Computed values

orthorhombic Sn2 Ta1 (111) [Fddd] was studied in r2SCAN, where its specific surface energy equals 1.22 J/m².
Within r2SCAN, the (110) surface of BaPdGe [P213] is found to have a specific surface energy of 0.83 J/m².
Within r2SCAN, triclinic Hf5 Mg3 O13 (001) [P1] is found to have a specific surface energy of 1.46 J/m².
rhombohedral Al3 O8 V3 (10-11) [R3m] was studied in r2SCAN, where its specific surface energy equals 2.03 J/m².
The (109) surface of Ta2NbW4Re2 [I4/mmm] was studied in r2SCAN, where its specific surface energy equals 3.37 J/m².
The (110) surface of VO2F [P21/c] was studied in r²SCAN+rVV10, where its specific surface energy equals 0.38 J/m².
orthorhombic ordered In0.5Al0.5P (320) [Pna21] was studied in r²SCAN+rVV10, where its specific surface energy equals 0.92 J/m².
NiAs-type PdSb (10-10) was studied in r2SCAN, where its specific surface energy equals 0.74 J/m².